DFT results

| Compound | Case | Method | Remark | Core-level F 1s binding energy (from the vacuum level of the adsorbate-free surface, calibrated to one measured line) [eV] |
|---|---|---|---|---|
| amorphous HfO2 with 6.7 F per nm² | surface F atom (bonded to Hf; 1.8 Å below the adsorbate-free surface's top heavy atom) beside intact adsorbed H2S, coverage 0.84 per nm² | PBEsol ΔSCF on r²SCAN+rVV10 geometries | its lab check passed, but had no case like this; one small patch, and a learned potential made the glass; the surface is metastable, as it has a lower form | 690.37 |
| uncovered (100) face of Si0.5Ge0.5, reconstructed into asymmetric dimers with primitive (2×2) periodicity | F atom (bonded to Si of the surface; one of 2 alike) of reacted SF6 (split into F3S (on Ge), F (on Ge) and 2 × F (on Si)), adsorbed at a surface density of 0.82 × 10¹⁴ per cm² | PBEsol ΔSCF on r²SCAN+rVV10 geometries | its lab check passed, but had no case like this; one random arrangement of the alloy; other products may be lower | 690.23 |